Simulation summary

ScNbO4 (Pnc2), O vacancy, site 4c at 0.19 0.21 0.29; HSE06 (remark: further charges may be stable); (+2/+1) CTL above the VBM: 3.47 eV; (+2/+1) CTL below the CBM: 1.45 eV; (+1/0) CTL above the VBM: 4.19 eV; (+1/0) CTL below the CBM: 0.72 eV